{"formula": "InAlP2 (space group P-4m2) in which Zn replaces 6.25% of the In atoms (6.8×10²⁰ cm⁻³)", "case": "ordered alloy, periodic array of neutral dopants, at the undoped r2SCAN lattice, no spin-orbit coupling", "xc": "LAK on r2SCAN geometries", "remark": "not checked against measurements", "Fermi level depth below the valence band maximum (undoped host, rigid-band approximation, same hole concentration) [eV]": 0.201, "Fermi-level density of states N(EF) for the same number of holes in rigid host bands [per eV per cm³]": 7e+21}
{"formula": "crystalline GaSb (F-43m) containing 6.25 Mg_Ga impurities per hundred Ga sites (1.1×10²¹ cm⁻³)", "case": "periodic array of neutral dopants, at the undoped r2SCAN+rVV10 lattice, no spin-orbit coupling", "xc": "LAK on r2SCAN geometries", "remark": "not checked against measurements", "Fermi level depth below the valence band maximum (undoped host, rigid-band approximation, same hole concentration) [eV]": 0.388, "Fermi-level density of states N(EF) for the same number of holes in rigid host bands [per eV per cm³]": 4.7e+21}
{"formula": "crystalline SiGe (F-43m) containing 6.25 Cd_Si impurities per hundred Si sites (1.5×10²¹ cm⁻³)", "case": "ordered alloy, periodic array of neutral dopants, at the undoped r2SCAN lattice, no spin-orbit coupling", "xc": "HSE06 on r2SCAN geometries", "remark": "not checked against measurements", "valence band maximum relative to the Fermi level in the undoped crystal with the same hole density and a uniform neutralising background [eV]": 0.686}
{"formula": "InAlP2 (space group P-4m2) in which Cd replaces 3.12% of the In atoms (3.4×10²⁰ cm⁻³)", "case": "ordered alloy, periodic array of neutral dopants, at the undoped r2SCAN lattice, no spin-orbit coupling", "xc": "r²SCAN", "remark": "not checked against measurements", "valence band maximum relative to the Fermi level in the undoped crystal with the same hole density and a uniform neutralising background [eV]": 0.151}
{"formula": "Be-substituted AlP (F-43m, 3.12% Be occupancy on the Al site, 7.6×10²⁰ cm⁻³)", "case": "periodic array of neutral dopants, at the undoped r2SCAN lattice, no spin-orbit coupling", "xc": "r²SCAN", "remark": "not checked against measurements", "valence band maximum relative to the Fermi level in the undoped crystal with the same hole density and a uniform neutralising background [eV]": 0.129}
{"formula": "Ge-substituted AlSb (F-43m, 1.56% Ge occupancy on the Sb site, 2.7×10²⁰ cm⁻³)", "case": "periodic array of neutral dopants, at the undoped r2SCAN+rVV10 lattice, no spin-orbit coupling", "xc": "r²SCAN", "remark": "not checked against measurements", "Fermi level depth below the valence band maximum (undoped host, rigid-band approximation, same hole concentration) [eV]": 0.110, "Fermi-level density of states N(EF) for the same number of holes in rigid host bands [per eV per cm³]": 3.7e+21}
{"formula": "GaAlAs2 (space group P-4m2) in which Mg replaces 3.12% of the Ga atoms (3.4×10²⁰ cm⁻³)", "case": "ordered alloy, periodic array of neutral dopants, at the undoped r2SCAN lattice, no spin-orbit coupling", "xc": "r²SCAN", "remark": "not checked against measurements", "valence band maximum relative to the Fermi level in the undoped crystal with the same hole density and a uniform neutralising background [eV]": 0.121}
{"formula": "GaAlAs2 (space group P-4m2) in which Cd replaces 6.25% of the Al atoms (6.8×10²⁰ cm⁻³)", "case": "ordered alloy, periodic array of neutral dopants, at the undoped r2SCAN lattice, no spin-orbit coupling", "xc": "LAK on r2SCAN geometries", "remark": "not checked against measurements", "Fermi level depth below the valence band maximum (undoped host, rigid-band approximation, same hole concentration) [eV]": 0.185, "Fermi-level density of states N(EF) for the same number of holes in rigid host bands [per eV per cm³]": 5.9e+21}